DFT results

wz-AlN:B,Y with 4.17% B and 4.17% Y as percentages of all cation sites (stress-free, one quasi-random Al44B2Y2N48 cell) was studied in hybrid DFT (HSE06) (remark: not checked against measurements), where its unit-cell dimension a equals 3.112 Å and its unit-cell edge c equals 4.969 Å.
Within RPBE//r2SCAN+rVV10, the reaction NH3 → NH2* + H* (dissociative adsorption) on pristine Ir(111) surface (1.02 nm² cell) (remark: r2SCAN+rVV10 missed its lab check on barriers) is found to have an Ea from the adsorbed state of 1.40 eV, an ETS − E(separated reactants) of 0.73 eV and a reverse activation energy of 0.84 eV.